First-principles data

SrIrIn [C2/m] / r2SCAN meta-GGA / permittivity at 633 nm (ε1): 4.6 / permittivity at 633 nm (ε2): 18
LaIrAs2 [Cmcm] / r2SCAN meta-GGA / colour CIELAB (L*): 73 / colour CIELAB (a*): 1 / colour CIELAB (b*): 1 / colour CIELAB (C*): 2